Formula & System & Method & Remark & Enthalpy at 298 K relative to the separated reactants [kJ/mol] \\
\hline
product complex of the gas-phase reaction Hf(N(CH3)2)4 + SiH3NHSiH3 → Hf(N(SiH3)2)(N(CH3)2)3 + HN(CH3)2 & singlet; second reactant: a molecular model of an imide bridge; surface modeled: silicon nitride & PW6B95-D3(BJ)//ωB97X-D3(BJ) & not checked against measurements & -107.0 \\
product complex (PC) for the ligand exchange InCl₃(g) + BH₃(g) → InHCl₂(g) + BH₂Cl(g) & singlet & PW6B95-D3(BJ)//ωB97X-D3(BJ) & not checked against measurements & -81.3 \\
precursor complex for the gas-phase reaction between WCl₅ and Si(O)(OSiH₃)₂ giving W(OSiCl(OSiH₃)₂)Cl₄ & doublet; second reactant: a molecular model of a silanone, which is an Si=O; surface modeled: silica & PBE0-D3(BJ)//ωB97X-D3(BJ) & not checked against measurements; strong spin-orbit coupling is left out & -67.2 \\
the reactant complex of the gas-phase abstraction Ti(N(CH3)2)3Cp + H → Ti(CH3NCH2)(N(CH3)2)2Cp + H2 & doublet & ωB97M-V//ωB97X-D3(BJ) & not checked against measurements & 1.2 \\
complex of Ga(C₂H₅)₃ with atomic hydrogen that precedes the gas-phase abstraction yielding Ga(CH₃CH)(C₂H₅)₂ and H₂ & doublet & PW6B95-D3(BJ)//ωB97X-D3(BJ) & not checked against measurements & -78.8 \\
pre-reaction adduct for gas-phase formation of NH₃ and Si(OSiH₃)₃(NHC₆H₅) from C₆H₅NH₂ and Si(NH₂)(OSiH₃)₃ & singlet; second reactant: a molecular model of an amino group on oxide; surface modeled: silicon oxynitride & PBE0-D3(BJ)//ωB97X-D3(BJ) & not checked against measurements & -29.1 \\
the reactant complex of the gas-phase abstraction AlH(CH3)2 + NH2 → AlH(CH2)(CH3) + NH3 & doublet & PBE0-D3(BJ)//ωB97X-D3(BJ) & not checked against measurements & -139.2 \\
product complex (PC) of SiCl₃(CH₂CH₂CH₃)(g) + Si(OH)(OSiH₃)₃(g) → SiCl₂(OH)(CH₂CH₂CH₃)(g) + SiCl(OSiH₃)₃(g) & singlet; second reactant: a molecular model of a lone silanol; surface modeled: silica & PBE0-D3(BJ)//ωB97X-D3(BJ) & not checked against measurements & -34.3 \\
intermediate of the gas-phase protolysis Si(CH3)3(N(CH3)2) + HI → SiI(CH3)3 + HN(CH3)2 & singlet, whose only reacting bonds are the old Si-N and the new H-N & ωB97M-V//ωB97X-D3(BJ) & not checked against measurements & -69.2 \\
the reactant complex of the gas-phase oxidative addition PtCl2(CO)2 + CH3CH2I → Pt(C2H5)Cl2I(CO)2 & singlet & PBE0-D3(BJ)//ωB97X-D3(BJ) & not checked against measurements & -27.0 \\
the product complex of the gas-phase ligand exchange MoO2Br2 + Si2H6 → MoH(O)2Br + SiH3SiH2Br & singlet & PW6B95-D3(BJ)//ωB97X-D3(BJ) & not checked against measurements & 29.2 \\
reactant complex of the gas-phase oxidative addition CoCp(CO) + CH3OH → CoH(CH3O)Cp(CO) & triplet & PW6B95-D3(BJ)//ωB97X-D3(BJ) & not checked against measurements & -33.4 \\
the reactant complex of the gas-phase reaction Si(CH3)2(N(CH3)2)2 + B(OH)(OSiH3)2 → Si(CH3)2(N(CH3)2)(OB(OSiH3)2) + HN(CH3)2 & singlet; second reactant: a molecular model of boron's hydroxyl; surface modeled: silica & PW6B95-D3(BJ)//ωB97X-D3(BJ) & not checked against measurements & -35.7 \\
complex of Zn(C₂H₅)₂ with atomic hydrogen that precedes the gas-phase abstraction yielding Zn(CH₃CH)(C₂H₅) and H₂ & doublet & r2SCAN-D4//ωB97X-D3(BJ) & not checked against measurements & -89.2 \\
gas-phase reactant complex for Ru(C₆H₆) + Si(OH)₄ → RuH(OSi(OH)₃)(C₆H₆) & triplet; second reactant: a molecular model of a silanol, in a model with no Si-H; surface modeled: silica & ωB97M-V//ωB97X-D3(BJ) (ωB97X-V for some structures) & not checked against measurements & -69.6 \\
an intermediate of the gas-phase ligand exchange MoO2I2 + Al(CH3)2Cl → MoO2ClI + Al(CH3)2I & singlet, with both the old and the new bonds & r2SCAN-D4//ωB97X-D3(BJ) & not checked against measurements & -30.7 \\